First-principles data

With PBEsol on HSE06 geometries, we obtain for N on O's site next to a vacancy of O in MgO in Fm-3m (charge +2, spin 1/2, about C2 symmetry, nucleus: Mg with 5 O at 2.08 to 2.13 Å and 1 N at 2.22 Å, 2.22 Å from the atom with the most spin, mean of 2 alike) (remark: the sign means little, as η is near 1) a ²⁵Mg nuclear quadrupole coupling constant of 1.38 MHz.